dissociation step *CH3CH → *CH3 + *CH on the (10-15) facet of Ru by harmonic transition-state theory on RPBE//rev-vdW-DF2 => log10 of the forward rate coefficient in s⁻¹ at 200 °C 3.0, log10 of the forward rate coefficient in s⁻¹ at 300 °C 4.7, log10 of the forward rate coefficient in s⁻¹ at 400 °C 5.9, log10 of the reverse rate constant in s⁻¹ at 300 °C, per site at unit coverages 0.1